Computed values

a-Si3N4 with an areal density of 4.3 per nm² for NH2 and 4.3 per nm² for NH, HfI4 adsorbed on a full inhibitor layer of butanal (bound by butanal → C4H8O*; 0.9 per nm²), 1.16 nm² surface unit cell; r2SCAN+rVV10 (remark: one patch of a glass that a learned potential made; the slab has a lower form); shortest distance from the molecule's Hf to the surface's N: 2.30 Å; height of the precursor's Hf above the undisturbed layer's top heavy atom: -2.7 Å; net Bader charge of the adsorbed molecule: -0.04 e